DFT results

clean (111) surface of platinum, one impact of a neutral 4 eV Xe atom, target at 0 K, bombarded at 45° to the normal, line of incidence 1.59 and 1.69 Å from two Pt atoms in the top surface plane, when the incident particle experiences the largest force; DFT-r2SCAN (remark: not checked against measurements; one trajectory, not a mean); P.E. w.r.t. the resting slab and a non-interacting projectile: 1.55 eV
bare W(100), one impact of a neutral 15 eV He atom, incident along the normal, on a line that passes 1.45 Å from W at the top and 1.35 Å from W 1.5 Å below the top, slab at 0 K, at the moment of the greatest force on the projectile; r2SCAN+rVV10 on r2SCAN geometries (remark: not checked against measurements; one trajectory, not a mean); P.E. w.r.t. the resting slab and a non-interacting projectile: 12.78 eV
Si(100)-(2×1), with one F on each dimer atom, one impact of a neutral 35 eV Ar atom, incident along the normal, on a line that passes 1.31 Å from Si 2.5 Å below the top and 0.63 Å from Si 3.9 Å below the top, slab at 0 K, at the moment of the greatest force on the projectile; PBEsol on r2SCAN geometries (remark: not checked against measurements; one trajectory, not a mean); P.E. w.r.t. the resting slab and a non-interacting projectile: 17.20 eV